Calculated properties

We ran DFT-PBEsol on Cs4NiPtSe4 (Cm) and found that its me* is 1.11 m_e.

When Si₆H₁₆O₄P₂ (P1̄, #2) is calculated with SevenNet-0+D3(BJ) (machine-learned potential) (remark: doubtful: it relaxed to a cell whose proportions differ from the given one's by over 8%), the lowest optical phonon frequency at Γ (imaginary shown as negative) is 59.48 cm⁻¹.

We ran DFT-PBEsol on Ga₄Al₃P₂As₅ (Imm2, #44) and found that its calculated Eg is 1.22 eV.

When CClN (Pmmn, #59) is calculated with DFT-r2SCAN (remark: doubtful), the hole effective mass (harmonic mean over directions) is 4.519 m_e.

We ran r2SCAN+D3(BJ) on C₁₈H₁₂N₄ (P1̄, #2) (+3% biaxial strain in the (001) plane) (remark: doubtful) and found that its hole effective mass (harmonic mean over directions) is 0.978 m_e.

When Pb₃CdSSe₃ (P4mm, #99) (+0.5% biaxial strain in the (001) plane) is calculated with rSCAN, the calculated lowest direct band-gap energy E_dir is 0.595 eV.

When V2Cu (P-3m1) is calculated with DFT-PBEsol, the atomic volume is 12.6 Å³/atom.

When Zr₄InGaC₂ (R3̄m, #166) is calculated with DFT-PBEsol, the calculated Eg is 0.00 eV.

We ran DFT-r2SCAN on HfIr₅Sn₄ (P4/mmm, #123) and found that its mass density is 15.51 g/cm³, its ⟨dNN⟩ is 2.837 angstrom, its a-axis length is 3.063 angstrom, its unit-cell parameter c is 18.42 angstrom and its mean bond length between the Sn site and its 8 nearest neighbours is 2.848 angstrom.

When Hf3ZrPd4Ge4 (Pm) (-0.5% biaxial strain in the (001) plane) is calculated with DFT-r2SCAN, the E(ε) − E(0) is 0.767 meV per atom and the average in-plane stress (tensile positive) is -1.469 GPa.

We ran MVS on HfZrSeO₅ (Pm, #6) (-0.5% uniaxial strain along [010]) (remark: doubtful) and found that its hole effective mass (harmonic mean over directions) is 0.665 m_e.

We ran DFT (LDA) on Mg₃MnO₄ (Pmmm, #47) (+0.8% biaxial strain in the (010) plane) and found that its net spin moment is 0.00 μB/atom.